Simulation summary

Task: estimate the LAK with a full core hole on r2SCAN geometries result for an O atom (neighbours Zn at 1.89 Å (which has 3 O), Ga at 1.92 Å (4 O), Ga at 2.13 Å (5 O), In at 2.22 Å (5 O); 1.81 Å from the defect) at an O vacancy (charge +2; the missing O was bonded to 1 In, 1 Ga and 2 Zn; nearest metals Zn at 2.0 Å, Ga at 2.1 Å, Zn at 2.1 Å, In at 2.9 Å and Zn at 3.1 Å) in a-InGaZnO4 at a low density of 4.75 g/cm³ (remark: such values missed their lab check; a learned potential made the glass).
Answer: shift in the O K-edge absorption threshold with respect to the same atom without the defect 0.72 eV and ΔE_centroid (O K-edge XAS, relative to the same atom without the defect) 0.24 eV